Sr$_{2}$Ni$_{2}$Rh (Immm) | r2SCAN | unscreened plasma energy of free electrons 3.30 eV | least unscreened plasma energy over polarisations 1.38 eV | lowest plasmon 6.84 eV | plasmonic quality −ε1/ε2 at 633 nm 0.04 | sunlight absorbed by an opaque piece 46 % | daylight through a 10 nm film 31 %
Mg$_{3}$Ga$_{12}$Sn (P4/mmm) | r2SCAN | unscreened plasma energy of free electrons 8.32 eV | least unscreened plasma energy over polarisations 7.66 eV | lowest plasmon 13.63 eV | plasmonic quality −ε1/ε2 at 633 nm 2.4 | sunlight absorbed by an opaque piece 10 % | daylight through a 10 nm film 10 %